First-principles data

Gd3MnAlS7 in P6_3, at T = 600 K by r²SCAN -> median mean free path of heat-carrying phonons 20 nm, median group velocity of heat-carrying phonons 2.3 km/s, median phonon scattering time for heat-carrying modes 7.5 ps
2H-MoS2 in P63/mmc, at 300 K by r²SCAN+rVV10 -> median mean free path of heat-carrying phonons 160 nm, median group velocity of heat-carrying phonons 3.8 km/s, median phonon scattering time for heat-carrying modes 32 ps
AgInSiSe4 in I-4, at 300 K by r²SCAN+rVV10 -> median mean free path of heat-carrying phonons 72 nm, median group velocity of heat-carrying phonons 1.8 km/s, median phonon scattering time for heat-carrying modes 38 ps
Hf3Si2 in P4/mbm, at 600 K by r²SCAN -> median mean free path of heat-carrying phonons 72 nm, median group velocity of heat-carrying phonons 2.4 km/s, median phonon scattering time for heat-carrying modes 36 ps
InAl2N3 in Cc, at 300 K by r²SCAN -> median mean free path of heat-carrying phonons 500 nm, median group velocity of heat-carrying phonons 4.4 km/s, median phonon scattering time for heat-carrying modes 110 ps
NiP2O7 in P2_1, at T = 300 K by r²SCAN+U -> median mean free path of heat-carrying phonons 18 nm, median group velocity of heat-carrying phonons 3.3 km/s, median phonon scattering time for heat-carrying modes 4.8 ps
VSb(PO4)2 in P2_1/m, at T = 600 K by r²SCAN+U -> median mean free path of heat-carrying phonons 8.8 nm, median group velocity of heat-carrying phonons 2.7 km/s, median phonon scattering time for heat-carrying modes 3.2 ps
GaO in Imm2, at T = 600 K by r²SCAN -> median mean free path of heat-carrying phonons 30 nm, median group velocity of heat-carrying phonons 2.9 km/s, median phonon scattering time for heat-carrying modes 9.5 ps
Ga(SO4)F in C2/c, at T = 600 K by r²SCAN -> median mean free path of heat-carrying phonons 6.9 nm, median group velocity of heat-carrying phonons 3.2 km/s, median phonon scattering time for heat-carrying modes 2.0 ps
spinel Co2SiO4, at T = 300 K by r²SCAN+U -> median mean free path of heat-carrying phonons 74 nm, median group velocity of heat-carrying phonons 4.0 km/s, median phonon scattering time for heat-carrying modes 15 ps
Ti2ZnN in P63/mmc, at 600 K by r²SCAN -> median mean free path of heat-carrying phonons 9.1 nm, median group velocity of heat-carrying phonons 3.7 km/s, median phonon scattering time for heat-carrying modes 2.4 ps
BaCaZnAs2 in Cmc2_1, at T = 600 K by r²SCAN+rVV10 -> median mean free path of heat-carrying phonons 14 nm, median group velocity of heat-carrying phonons 2.1 km/s, median phonon scattering time for heat-carrying modes 5.5 ps
CaMnSnO4 in Imma, at T = 600 K by r²SCAN+U -> median mean free path of heat-carrying phonons 18 nm, median group velocity of heat-carrying phonons 3.2 km/s, median phonon scattering time for heat-carrying modes 4.7 ps
Rb2CuTaSe4 in Fddd, at T = 300 K by r²SCAN+rVV10 -> median mean free path of heat-carrying phonons 11 nm, median group velocity of heat-carrying phonons 1.4 km/s, median phonon scattering time for heat-carrying modes 7.2 ps
AgMgPt2O6 in Cmmm, at T = 600 K by r²SCAN -> median mean free path of heat-carrying phonons 22 nm, median group velocity of heat-carrying phonons 2.9 km/s, median phonon scattering time for heat-carrying modes 7.2 ps
Ba2Ag2AsP in P-6m2, at 300 K by r²SCAN+rVV10 -> median mean free path of heat-carrying phonons 27 nm, median group velocity of heat-carrying phonons 2.0 km/s, median phonon scattering time for heat-carrying modes 12 ps
Cu2ZnSiTe2Se2 in Fmm2, at T = 600 K by r²SCAN -> median mean free path of heat-carrying phonons 52 nm, median group velocity of heat-carrying phonons 2.1 km/s, median phonon scattering time for heat-carrying modes 20 ps
SrAuF6 in P-1, at T = 300 K by r²SCAN -> median mean free path of heat-carrying phonons 4.5 nm, median group velocity of heat-carrying phonons 2.0 km/s, median phonon scattering time for heat-carrying modes 2.3 ps
Na4HgP2 in R-3m, at 300 K by r²SCAN+rVV10 -> median mean free path of heat-carrying phonons 19 nm, median group velocity of heat-carrying phonons 2.1 km/s, median phonon scattering time for heat-carrying modes 11 ps
MgCdSe2 in R3m, at T = 300 K by r²SCAN+rVV10 -> median mean free path of heat-carrying phonons 58 nm, median group velocity of heat-carrying phonons 1.9 km/s, median phonon scattering time for heat-carrying modes 31 ps
olivine-type Mg2SiS4, at T = 600 K by r²SCAN -> median mean free path of heat-carrying phonons 13 nm, median group velocity of heat-carrying phonons 3.4 km/s, median phonon scattering time for heat-carrying modes 3.3 ps
BaYTe2F in P4/mmm, at T = 300 K by r²SCAN+rVV10 -> median mean free path of heat-carrying phonons 8.6 nm, median group velocity of heat-carrying phonons 3.5 km/s, median phonon scattering time for heat-carrying modes 2.2 ps
In(SeO3)Cl in Pbca, at T = 600 K by r²SCAN+rVV10 -> median mean free path of heat-carrying phonons 18 nm, median group velocity of heat-carrying phonons 2.4 km/s, median phonon scattering time for heat-carrying modes 7.8 ps
Ca3NiMnO6 in R-3c, at T = 300 K by r²SCAN+U -> median mean free path of heat-carrying phonons 21 nm, median group velocity of heat-carrying phonons 3.9 km/s, median phonon scattering time for heat-carrying modes 4.8 ps